DFT results

compound; symmetry; theory; volume [Å^3/atom]
cubic NbFeIrAl; F-43m; PBEsol; 14